| Compound | Symmetry | System | Method | Nearest-neighbour B–S distance, charge state +3 [Å] |
|---|---|---|---|---|
| galena (PbS) | Fm3̄m | Bᵢ | DD-RSH-CAM | 1.95 |